{"formula": "glassy Zr₀.₆₅Ta₀.₂₉Hf₀.₀₆O₂.₁₄₅", "xc": "r²SCAN+rVV10", "remark": "a learned potential made the glass; this method failed its lab check; its conductivities tend to be low", "Allen-Feldman thermal conductivity (100 K) [W/(m K)]": 0.430, "Allen-Feldman thermal conductivity (150 K) [W/(m K)]": 0.610, "Allen-Feldman thermal conductivity (200 K) [W/(m K)]": 0.742, "Allen-Feldman thermal conductivity (250 K) [W/(m K)]": 0.837, "Allen-Feldman thermal conductivity (400 K) [W/(m K)]": 0.989, "Allen-Feldman thermal conductivity (500 K) [W/(m K)]": 1.04}